With DFT-PBEsol, we obtain for the magnesium platinum oxide Mg2PtO4 (space group Cmmm, #65) an enthalpy of formation of -1.87 eV atom⁻¹.

With DFT-r2SCAN, we obtain for the barium iron copper oxide Ba4FeCuO6 (space group C2/m, #12) an enthalpy of formation of -2.35 eV atom⁻¹.

With WC, we obtain for the lanthanum yttrium molybdenum oxide La5YMo2O12 (space group P1, #1) (remark: not the ground state; doubtful: it includes the strain energy of another functional's geometry) an enthalpy of formation of -3.13 eV atom⁻¹.

Calculations on LaSc5Al4 (space group P4/mmm) with mBEEF (remark: doubtful: it includes the strain energy of another functional's geometry) yield an enthalpy of formation of -0.37 eV atom⁻¹.

With DFT-r2SCAN, we obtain for AgCu3Al2 (space group Cmmm) an enthalpy of formation of -0.12 eV atom⁻¹.

Calculations on Li3MoSe3F3 (space group R3, #146) with BEEF-vdW yield an enthalpy of formation of -1.67 eV atom⁻¹.

With PET-OMat-S (machine-learned potential), we obtain for the sodium rhodium telluride NaRhTe2 (space group R-3m, #166) an enthalpy of formation of -0.56 eV atom⁻¹.

With DFT-r2SCAN, we obtain for Hf3Ti6CN2 (space group C2/m, #12) an enthalpy of formation of -0.93 eV atom⁻¹.

With MACE-MPA-0 (machine-learned potential), we obtain for ZnCd2HgS3Se (space group Pm, #6) an enthalpy of formation of -0.53 eV atom⁻¹.

Calculations on Li2HgSe2 (space group I4/mmm) with PET-OMat-S (machine-learned potential) yield an enthalpy of formation of -0.73 eV atom⁻¹.

With DFT-PBEsol, we obtain for K2SF4Cl2 (space group I4/m, #87) an enthalpy of formation of -1.81 eV atom⁻¹.

With rVV10, we obtain for Te4As3PCl4 (space group P3m1) an enthalpy of formation of -0.40 eV atom⁻¹.

Calculations on the lanthanum gallium telluride La2GaTe (space group P4/mmm, #123) with DFT-HSE06 yield an enthalpy of formation of -1.17 eV atom⁻¹.

Calculations on Sc6Al2CO (space group Fm-3m, #225) with DFT-r2SCAN yield an enthalpy of formation of -1.20 eV atom⁻¹.

With PET-MAD-S 1.6 (machine-learned potential), we obtain for the cesium zinc fluoride Cs3ZnF6 (space group P-1, #2) (remark: doubtful) an enthalpy of formation of -2.63 eV atom⁻¹.

With SCAN+rVV10, we obtain for MgHg4SeTe4 (space group Imm2, #44) an enthalpy of formation of -0.34 eV atom⁻¹.